tetragonal CdBe2Ge2 in #129 / PET-OMAD-S (machine-learned potential) / ΔEf 0.25 eV atom⁻¹
tetragonal cupric oxide (CuO) in #131 / DFT (LDA) / c13 170.7 GPa / c33 425.9 GPa / c44 2.08 GPa
MgSn5O6, atomically thin sheet / DFT (PBEsol) (remark: doubtful) / E_vac − E_VBM 5.05 eV
orthorhombic yttrium orthoaluminate (YAlO3) in #74 / DFT (PBE) / theoretical direct band gap 4.395 eV